Calculated properties

formula, space group, system, theory, result, expt.
CoGe, P-62m, -, DFT-r2SCAN, density 8.10 g/cm³; cohesive energy 4.36 eV/atom; states at Fermi level 0.272 per eV per atom, "CoGe (Ni3Sn4 type, C2/m): density 8.24 g/cm³ (pycnometric)"
SnTa₇O, I-4m2, -, DFT-r2SCAN, density 15.25 g/cm³; energy above competing phases 159 meV/atom; cohesive energy 7.26 eV/atom; states at Fermi level 0.61 per eV per atom, -
Mg₂As₂O₇, C2/c, -, DFT-r2SCAN, density 3.96 g/cm³; energy above competing phases -4 meV/atom; cohesive energy 4.69 eV/atom, "Mg2As2O7 (thortveitite type, C2/m): density 3.982 g/cm³ (directly measured density)"
ReZr₁₈Sc₁₇, P312, -, DFT-PBEsol, density 5.34 g/cm³; energy above competing phases 58 meV/atom; states at Fermi level 1.24 per eV per atom, -
MgHfN2, P-6, -, DFT-r2SCAN, density 5.74 g/cm³; cohesive energy 5.85 eV/atom, -
HoOCl, P4/nmm, -, r2SCAN+rVV10, density 7.37 g/cm³; energy above competing phases -115 meV/atom, -
Mn₈LaSr₇Se₈O₄₈, P1, -, r2SCAN+U, density 4.76 g/cm³; energy above competing phases 86 meV/atom, -
ZnPt₂Li, Fm-3m, -, DFT-r2SCAN, density 14.39 g/cm³; energy above competing phases 7 meV/atom; cohesive energy 4.24 eV/atom; states at Fermi level 0.28 per eV per atom, -
MnHgTe₃O₁₂, P2, -, DFT-r2SCAN, density 5.96 g/cm³; energy above competing phases 46 meV/atom; cohesive energy 3.68 eV/atom, -
NaBa4B3N6, Im-3m, -, DFT-r2SCAN, density 4.62 g/cm³; energy above competing phases -39 meV/atom; cohesive energy 5.22 eV/atom, "density 4.61 g/cm³ (cubic, calculated from X-ray cell)"
Ti₂Al₂₂NiMg₂Na₂O₄₁, C2/m, -, DFT-r2SCAN, density 3.60 g/cm³; energy above competing phases 30 meV/atom; cohesive energy 6.23 eV/atom, -
Pd3Pt3BeTe2, P-62m, -, DFT-r2SCAN, density 13.02 g/cm³; cohesive energy 4.50 eV/atom; states at Fermi level 0.494 per eV per atom, -
SnMg₂SiAs₄, I-4, -, r2SCAN+rVV10, density 4.08 g/cm³; energy above competing phases 3 meV/atom; cohesive energy 3.42 eV/atom, -
ReMo₂Si₆, I4/mmm, -, DFT-r2SCAN, density 7.62 g/cm³; energy above competing phases 58 meV/atom; cohesive energy 5.59 eV/atom; states at Fermi level 0.25 per eV per atom, -
Y3CuO6, P-1, -, r2SCAN+U+rVV10, density 5.55 g/cm³; energy above competing phases 31 meV/atom, -
GeC₁₁F₂₄, Pc, treated as non-magnetic, rev-vdW-DF2, density 2.21 g/cm³, -
GaIn₄As₅, I-4m2, -, r2SCAN+rVV10, density 5.56 g/cm³; energy above competing phases 12 meV/atom; cohesive energy 3.25 eV/atom, -
WMo2O6, P42/mnm, -, r2SCAN+U, density 7.33 g/cm³; energy above competing phases -13 meV/atom, -
Zn₂Ba₄O, P4/mmm, -, DFT-r2SCAN, density 4.96 g/cm³; energy above competing phases 39 meV/atom; cohesive energy 2.86 eV/atom; states at Fermi level 0.60 per eV per atom, -
antiperovskite ZnNi₃N, -, -, DFT-r2SCAN, density 8.21 g/cm³; energy above competing phases -8 meV/atom; cohesive energy 4.22 eV/atom; states at Fermi level 0.48 per eV per atom, -
LiHf2N3, C2/m, -, DFT-r2SCAN, density 9.91 g/cm³; energy above competing phases 43 meV/atom; cohesive energy 6.55 eV/atom, -
ZnCu₂Pt, P4/mmm, -, r2SCAN+rVV10, density 12.65 g/cm³; energy above competing phases -15 meV/atom; cohesive energy 4.35 eV/atom; states at Fermi level 0.19 per eV per atom, -
AlFe₃Zr₂, R-3m, -, DFT-r2SCAN, density 6.81 g/cm³; energy above competing phases 15 meV/atom; cohesive energy 5.12 eV/atom; states at Fermi level 0.78 per eV per atom, -
TaTlO₃, P4mm, -, r2SCAN+rVV10, density 10.82 g/cm³; energy above competing phases 72 meV/atom; cohesive energy 6.29 eV/atom, -